Computed values

Calculations on Ca4Nb2O9 (P3c1) (element: O) with harmonic phonons in HSE06 (as a correction to r2SCAN's) yield a per-axis RMS thermal displacement of O atoms at 0 K from HSE06 of 0.0581 angstrom and a per-axis RMS thermal displacement of O atoms at 298 K from HSE06 of 0.087 angstrom.